{"formula": "double perovskite NaBa2O6I", "xc": "LDA", "longitudinal sound speed in the polycrystalline material [km/s]": 5.284, "transverse sound velocity vt of the polycrystalline aggregate [km/s]": 3.022, "Debye temperature from elastic wave velocities [K]": 416.8}
{"formula": "InGaWO6", "sg": "P-42_1m", "case": "(100) face, d_slab = 9.4 Å", "xc": "vdW-DF-cx", "EA [eV]": 5.79}
{"formula": "In2GaAl2As5", "sg": "Imm2", "xc": "LDA", "conduction-band effective mass [m_0]": 0.04}
{"formula": "Cd4Zn6SeS3Te6", "sg": "Cm", "xc": "r2SCAN", "hole effective mass mh* harmonically averaged over directions [m_0]": 0.293, "enthalpy of mixing ΔH_mix from the R3m end members Cd2Zn3S2Te3 and Cd2Zn3Se2Te3 [meV atom⁻¹]": -5.450}
{"formula": "Pt7Cu5", "sg": "C2/m", "case": "(010) face, d_slab = 4.0 Å", "xc": "HSE06", "E_vac − EF [eV]": 4.77}
{"formula": "SrSc4Ni5", "sg": "P4/mmm", "xc": "r2SCAN", "a [Å]": 3.223, "lattice parameter c [Å]": 16.27, "density [g/cm^3]": 5.511, "mean nearest-neighbour (NN) spacing [Å]": 2.724, "smallest interatomic separation [Å]": 2.609}
{"formula": "Y4Cu2ZnGa", "sg": "R-3m", "case": "point defect Ge(Ga), 1 in every 4 substituted", "xc": "r2SCAN+SOC", "remark": "doubtful: it includes the strain energy of another functional's geometry", "substitution energy [eV]": -0.52}
{"formula": "HfZr2Ru3", "sg": "P-3m1", "xc": "HISS", "calculated band gap Eg [eV]": 0.00}
{"formula": "InAl3As3Sb", "sg": "P1", "xc": "AK13", "calculated largest Eg near the Fermi energy [eV]": 1.773, "calculated E_gap (HOMO-LUMO) [eV]": 1.773}
{"formula": "Cu2RhSe4", "sg": "P2/m", "case": "point defect P(Se) (next to 2 Cu and 2 Rh), 1 in every 16 substituted", "xc": "PBEsol", "substitution energy [eV]": 0.43}
{"formula": "TiSn2S2Se4", "sg": "P-3m1", "case": "Cl substituting for Se (next to 3 Ti), 1 in 16", "xc": "PBEsol+SOC", "remark": "doubtful", "M_tot per cell [Bohr magnetons]": 0.362, "max. atomic spin moment ms [Bohr magnetons]": 0.102, "maximum on-site orbital magnetic moment (absolute value) [Bohr magnetons]": 0.000}
{"formula": "YPt2Ge", "sg": "Pnma", "xc": "BLYP", "density of states N(E) averaged over approximately EF ± 0.4 eV [states/eV per atom]": 0.360}
{"formula": "FeCo5Al4", "sg": "P4/mmm", "case": "(110) face, d_slab = 4.0 Å", "xc": "PET-OMat-S (machine-learned potential)", "surface energy γ [J m-2]": 2.12}
{"formula": "ScGeTe3", "sg": "P2_1/m", "case": "ultrathin sheet, 1 ML", "xc": "LDA", "remark": "doubtful: it includes the strain energy of another functional's geometry", "formation energy [eV atom⁻¹]": -0.54}
{"formula": "K3AlO3", "sg": "C2/m", "case": "Cd substituting for Al, 1 in 4", "xc": "HLE17", "M_tot per cell [Bohr magnetons]": 1, "max. atomic spin moment ms [Bohr magnetons]": 0.422}
{"formula": "Nb3WV2C6", "sg": "Pm", "case": "point defect Va(C)× (site 6 of 6), 24-site supercell", "xc": "HSE06", "density of states N(E) averaged over approximately EF ± 0.4 eV [states/eV per atom]": 0.356}